Computed values

tetragonal Ti2CN [No. 141], Fe_Ti defect, an ordered alloy / DFT-r2SCAN / Bader charge on Fe: 1.21 e / local magnetic moment on Fe: 3.27 μ_B / V_rel: -0.2 Å³ / closest Fe-C contact: 2.05 Å / closest Fe-N contact: 2.20 Å